First-principles data

We ran r2SCAN+rVV10 on monoclinic AsNaSe3 (P21) and found that its mean electron effective mass is 0.27 m_e.

When orthorhombic BaCuO3Sr (Imm2) is calculated with r2SCAN meta-GGA, the nearest neighbours (Cu–O) is 1.91 Å, the nearest neighbours (Sr–O) is 2.56 Å and the nearest neighbours (Ba–O) is 2.62 Å.

We ran r2SCAN meta-GGA on KIr(HF2)F4 (P1) and found that its site moments (Ir) is 0.49 μB.

When Ag3TeS (P-1) is calculated with r2SCAN meta-GGA, the elastic constant (C45) is -1.7 GPa, the elastic constant (C46) is 1.4 GPa and the elastic constant (C56) is -1.1 GPa.

We ran r2SCAN + spin-orbit coupling on hexagonal Ba5Cl2O9Ru2 (P63/mmc) and found that its magnetic anisotropy constant is 0.36 MJ/m³ and its magnetic anisotropy energy is 0.41 meV per magnetic atom.

We ran r2SCAN+rVV10 on monoclinic AgBr4Cu (C2/c) and found that its mean electron effective mass is 1.10 m_e.

We ran r2SCAN meta-GGA on orthorhombic Cu3Mg3Rh2 (Pmmm) and found that its mean Bader charge (Mg) is 1.57 e, its mean Bader charge (Rh) is -1.58 e and its mean Bader charge (Cu) is -0.52 e.

When V3Rh2Ir (Ima2) is calculated with r2SCAN meta-GGA, the electrons per atom (filled shells, V 3d) is 3.8, the band centre from the Fermi level (filled shells, V 3d) is -2.35 eV, the electrons per atom (filled shells, Rh 4d) is 8.2, the band centre from the Fermi level (filled shells, Rh 4d) is -3.50 eV, the electrons per atom (filled shells, Ir 5d) is 7.9 and the band centre from the Fermi level (filled shells, Ir 5d) is -3.90 eV.

We ran r2SCAN meta-GGA on orthorhombic CdGe2K2O6 (C2221) and found that its electron mass (along c) is 0.41 m_e, its electron mass (along b) is 0.43 m_e and its electron mass (along a) is 0.46 m_e.

When orthorhombic CaGaP (Pnma) is calculated with r2SCAN meta-GGA, the elastic constant (C44) is 40.3 GPa, the elastic constant (C55) is 40.7 GPa and the elastic constant (C66) is 38.4 GPa.

When orthorhombic AgSe2SrTeY (Cmcm) is calculated with r2SCAN+rVV10 shifted to the HSE06 gap, the refractive index at 589 nm (along a) is 2.88, the refractive index at 589 nm (along b) is 2.84 and the refractive index at 589 nm (along c) is 2.90.

When MgAl2Se4 (I-42m) is calculated with HSE06 hybrid DFT, the calculated band gap is 3.12 eV.

When rhombohedral Al8MgSr3 (R3m) is calculated with r2SCAN meta-GGA, the interband ε2 (3 eV) is 13 and the interband ε2 (5 eV) is 3.9.

We ran r2SCAN meta-GGA on V4InAl (P4/mmm) and found that its permittivity at 633 nm (ε1) is 13 and its permittivity at 633 nm (ε2) is 24.

When monoclinic MnSe6Tl2Zr2 (C2/m) is calculated with r2SCAN+rVV10, the mean electron effective mass is 0.94 m_e.

When L11 CuNi is calculated with r2SCAN meta-GGA, the log moment slope with log volume is 2.57 and the hydrostatic bulk modulus is 193 GPa.